First-principles data

formula  symmetry  system  theory  remark  result
ordered ZnS₀.₅Se₀.₅  P3m1, trigonal  -  GGA-PBE  -  calculated smallest direct gap 1.394 eV
hafnium niobium nitride (Hf₂NbN₃)  Immm, orthorhombic  (001)-oriented surface, 4.7 Å film  GGA-PBEsol  -  mean distance to the nearest neighbour 2.165 Å; distance between the film's outermost nuclei 2.995 Å; shortest distance between two atoms 2.157 Å
zinc indium aluminum sulfide (ZnInAlS₄)  R3m, rhombohedral  -  PET-MAD-S 1.6 (machine-learned potential)  -  shear modulus (Hill average) 24.93 GPa; Young's modulus (Hill average) 67.79 GPa; elastic constant C11 115.2 GPa; elastic constant C12 67.69 GPa; elastic constant C13 65.28 GPa; elastic constant C33 100.5 GPa
tungsten titanium oxide (WTiO₄)  I-4m2, tetragonal  (100)-oriented surface, 5.8 Å film  WC  -  density of states within about 0.2 eV of the Fermi level 0.451 states/eV per atom
ordered Sn₀.₅Ge₀.₅  P3m1, trigonal  Ge-site Pb (site 1 of 3), 1 in 12  GGA-PBEsol  -  substitution energy 0.5 eV
calcium silicide (Ca₅Si₃)  Fmmm, orthorhombic  Si-site Ni (8-fold site), 1 in 12  GGA-PBEsol  -  substitution energy 1.9 eV
In2AlN2P  Cm  -  r²SCAN  -  energy of formation -0.4 eV per atom
Li-La-Bi compound Li₃LaBi₂  -  thin film exposing the (10-10) face, about 12 Å thick, with Cu for the outermost Li  HSE  doubtful: the step to a band edge, which was taken from another method's bands, may not hold here  electron affinity 4.3 eV